Simulation summary

Crystal; Symmetry; Case; Method; Density of states within about 0.4 eV of the Fermi level [states/eV per atom]
tetragonal Sc6AlSn; P4/mmm; point defect Al_Sn[0], 32 atoms per supercell; r2SCAN; 1.389